Nb₄O₅ [No. 137] by r²SCAN → bulk modulus B0 247 GPa
Ca₂HfRuO₆ [No. 9] by r²SCAN → bulk modulus B0 178 GPa
Ba₃B₂Se₆ [No. 167] by r²SCAN → bulk modulus B0 29 GPa
LiV₂O₄ [No. 74] by r²SCAN+U → bulk modulus B0 131 GPa
sodium aluminate [No. 122] by r²SCAN+rVV10 → bulk modulus B0 86 GPa
MgMo₃O₆ [No. 7] by r²SCAN+U → bulk modulus B0 176 GPa
Fe₄ZnSi₃ [No. 229] by PBEsol → bulk modulus B0 250 GPa
SrCdInBi₂ [No. 166] by r²SCAN → bulk modulus B0 35 GPa
BeB₂C₄ [No. 8] by r²SCAN → bulk modulus B0 183 GPa
Y₂GeS [No. 141] by r²SCAN+rVV10 → bulk modulus B0 81 GPa
VPd₅ [No. 129] by r²SCAN → bulk modulus B0 185 GPa
Mg3Si9B36C [R3m] by r²SCAN → bulk modulus B0 168 GPa
TiMo₆S₈ [No. 148] by r²SCAN → bulk modulus B0 82 GPa
V₃CrGe₄ [No. 146] by r²SCAN → bulk modulus B0 123 GPa
Mn₄Ir₃Al [No. 123] by r²SCAN → bulk modulus B0 172 GPa
RbCo₅Ti₅F₃₆ [No. 2] by r²SCAN+U → bulk modulus B0 10 GPa